{"compound": "hexagonal Nb2CN", "space_group": "P-6m2", "system": "C_N⁰ defect, pure-element reservoirs, 32-atom supercell", "method": "SOGGA", "remark": "doubtful: it includes the strain energy of another functional's geometry", "formation energy [eV]": 1.66}
{"compound": "cubic AlIrFeNb", "space_group": "F-43m", "system": "Vac_Ir⁰ defect, pure-element reservoirs, 32-atom supercell", "method": "SCAN+rVV10", "remark": "doubtful: it includes the strain energy of another functional's geometry", "formation energy [eV]": 3.29}
{"compound": "rhombohedral AlInSb2", "space_group": "R3m", "system": "Vac_In⁰ defect (site 2 of 2), pure-element reservoirs, 32-atom supercell", "method": "r²SCAN", "remark": "doubtful", "formation energy [eV]": 2.52}
{"compound": "CdAl2SnO6", "space_group": "P-3m1", "system": "neutral O vacancy (next to 3 Al), 30-atom cell, from the pure elements", "method": "LAK", "remark": "doubtful: it includes the strain energy of another functional's geometry", "formation energy [eV]": 6.99}